Simulation summary

rhombohedral Sc<sub>2</sub>AsSe (space group R-3m) by r2SCAN => compression modulus 88 GPa
rhombohedral ordered W<sub>1.5</sub>Mo<sub>1.5</sub>Te<sub>4</sub> (space group R-3) by rev-vdW-DF2 => magnetic moment 0.00 μ_B/atom
monoclinic Hf<sub>2</sub>TiO<sub>6</sub> (space group C2/m) by r2SCAN => heat of formation -3.60 eV/atom
monoclinic NbIn<sub>32</sub>Sn<sub>16</sub>Te<sub>15</sub> (space group P2) by r2SCAN+rVV10 => magnetic moment 0.08 μ_B/atom
barium oxyapatite (Ba<sub>10</sub>O(PO<sub>4</sub>)<sub>6</sub>) by r2SCAN => computed band gap E<sub>g</sub> 2.91 eV
AgCu9Be5Si5Te20 (space group I-4), (211) surface by r2SCAN+rVV10 (remark: may be polar) => specific surface energy 0.62 J/m²
rhombohedral SrPb<sub>2</sub>SbAs (space group R3m) by rev-vdW-DF2 => average volume per atom 32.6 Å³/atom
monoclinic Mg<sub>4</sub>Zn<sub>3</sub>O<sub>7</sub> (space group C2/m), H at an interstitial site by the study of a defect (r2SCAN, against HSE06's band edges) => ΔE<sub>f</sub> of the defect at midgap under optimal growth conditions for its formation 1.65 eV